r²SCAN gives an O atom (bonded to 1 Ga and 2 Zn; 3.87 Å from the defect) at interstitial H (charge -1; as H on metal; nearest metals Ga at 1.6 Å, Ga at 2.0 Å, Ga at 2.8 Å, Zn at 3.3 Å and In at 3.4 Å) in a-InGaZnO4 (low density, 4.75 g/cc) (remark: such values missed their lab check; a learned potential made the glass; usually not the lowest form at this charge) a ¹⁷O quadrupolar coupling constant C_Q of 5.29 MHz and an EFG asymmetry parameter η of 0.10.